Calculations on the (11-20) face of rhombohedral CdPb4STe4 [R-3m, No. 166] (8.8 Å film) with r2SCAN+rVV10 (remark: doubtful: it includes the strain energy of another functional's geometry) yield a surface energy of 0.36 J/m².
With mBEEF, we obtain for the (010) face of monoclinic CuNiZr2 [P21/m, No. 11] (8.3 Å film) (remark: doubtful: it includes the strain energy of another functional's geometry) a surface energy of 1.83 J/m².
Calculations on the (010) face of orthorhombic Al2Sr3Si2 [Immm, No. 71] (7.1 Å film) with HSEsol (remark: doubtful: it includes the strain energy of another functional's geometry) yield a surface energy of 0.94 J/m².
Calculations on the (100) face of orthorhombic Ga2Zn4Y [Cmmm, No. 65] (10.1 Å film) with PET-OMAD-S (machine-learned potential) yield a surface energy of 1.13 J/m².
With hybrid DFT (HSE06), we obtain for the (101) face of tetragonal Pb2Lu [I4/mmm, No. 139] (3.6 Å film) (remark: doubtful: it includes the strain energy of another functional's geometry) a surface energy of 0.58 J/m².
Calculations on the (11-20) face of trigonal Mo6Ta2Ti [P-31m, No. 162] (7.7 Å film) with EAM (force field) yield a surface energy of 2.42 J/m².
Calculations on the (100) surface of RuCoNi [C2/m] (20.9 Å film) with hybrid DFT (HSE06) (remark: doubtful: it includes the strain energy of another functional's geometry) yield a surface energy of 1.83 J/m².
With MACE-MPA-0 (machine-learned potential), we obtain for the (100) face of tetragonal UPAs [P4/nmm, No. 129] (7.6 Å film) a surface energy of 1.36 J/m².
With r2SCAN+SOC, we obtain for the (110) face of tetragonal Y2SbTe [P4/mmm, No. 123] (12.2 Å film) (remark: doubtful: it includes the strain energy of another functional's geometry) a surface energy of 0.49 J/m².
With DFT (PBEsol), we obtain for the (001) face of orthorhombic Sr3SiO [Pnma, No. 62] (3.5 Å film) a surface energy of 0.72 J/m².
Calculations on the (100) face of orthorhombic HfCa2O4 [Pbam, No. 55] (14.2 Å film) with DFT (r2SCAN) yield a surface energy of 1.59 J/m².
With DFT (PBEsol), we obtain for the (010) face of orthorhombic RbFr4Br5 [Immm, No. 71] (10.9 Å film) a surface energy of 0.08 J/m².
Calculations on the (110) face of monoclinic Pb3Li8 [C2/m, No. 12] (8.1 Å film) with HISS (remark: doubtful: it includes the strain energy of another functional's geometry) yield a surface energy of 0.85 J/m².
With DFT-LDA, we obtain for the (100) face of tetragonal In2CuAgTe4 [I-42m, No. 121] (12.6 Å film) (remark: doubtful: it includes the strain energy of another functional's geometry) a surface energy of 0.85 J/m².
Calculations on the (100) face of tetragonal MgLiCsS2 [I-4m2, No. 119] (4.2 Å film) with hybrid DFT (HSE06) yield a surface energy of 0.40 J/m².
Calculations on the (110) surface of Ba4PbAt4 [C2/m] (9.6 Å film) with WC (remark: doubtful: it includes the strain energy of another functional's geometry) yield a surface energy of 0.35 J/m².
With r2SCAN+SOC, we obtain for the (001) face of monoclinic AgRbS3 [C2/c, No. 15] (14.0 Å film) (remark: doubtful: it includes the strain energy of another functional's geometry) a surface energy of 0.14 J/m².
Calculations on the (010) face of orthorhombic GaRu2V2 [Cmcm, No. 63] (10.6 Å film) with PET-MAD-S 1.6 (machine-learned potential) yield a surface energy of 3.03 J/m².
Calculations on the (010) face of orthorhombic InAg3Mg2 [Cmmm, No. 65] (13.9 Å film) with DFT (PBEsol) yield a surface energy of 0.79 J/m².
With DFT (r2SCAN), we obtain for the (110) face of tetragonal ScCaSe2 [P4/mmm, No. 123] (11.2 Å film) a surface energy of 0.43 J/m².
Calculations on the (11-20) face of trigonal LuLiSTe [P3m1, No. 156] (10.2 Å film) with DFT-LDA (remark: doubtful: it includes the strain energy of another functional's geometry) yield a surface energy of 0.69 J/m².
Calculations on the (100) face of tetragonal Ni4Pt4Co [I4/mmm, No. 139] (4.0 Å film) with hybrid DFT (HSE06) (remark: doubtful: it includes the strain energy of another functional's geometry) yield a surface energy of 1.83 J/m².
Calculations on the (110) face of tetragonal Cu5YLa4 [P4/mmm, No. 123] (7.5 Å film) with BLYP (remark: doubtful: it includes the strain energy of another functional's geometry) yield a surface energy of 0.75 J/m².
With PET-OMat-S (machine-learned potential), we obtain for the (100) face of tetragonal Rh2BaGeP [I4mm, No. 107] (4.0 Å film) a surface energy of 1.05 J/m².